* Ni$_{2}$HfGe (Cmcm, #63): r²SCAN CIELAB lightness L* 78, a* value -1, CIE 1976 b* coordinate 2, CIELAB chroma 2